Calculated properties

With HSE06, we obtain for Ge2 Si2 Sn1 (Cm, #8) a volume of 23.8 Å³/atom.
Calculations on Ga2 S1 Te1 (P63mc, #186) (at a pressure of 3 GPa) with HSE06+D3 yield a volume of 24.2 Å³/atom.
Calculations on Cd1 O3 Sn1 (P21/m, #11) (uniaxially strained by -1.5% along [010]) with r²SCAN-L yield a volume of 15.1 Å³/atom.
With r²SCAN, we obtain for chalcopyrite ZnSnN2 (I-42d) (at 7.5 GPa) a volume of 12.9 Å³/atom.
Calculations on InAlPSb (Pmm2) (at 1 GPa) with PBEsol yield a volume of 26.5 Å³/atom.
With TM, we obtain for Pb2 S1 Sn1 Te2 (Imm2, #44) a volume of 30.2 Å³/atom.
With HSE06, we obtain for Ge1 Li2 Mo1 N4 (I-4, #82) (under biaxial strain of -1% in the (001) plane) a volume of 11.7 Å³/atom.
With WC, we obtain for Ge1 Si3 Ta1 W1 (P4mm, #99) a volume of 14.4 Å³/atom.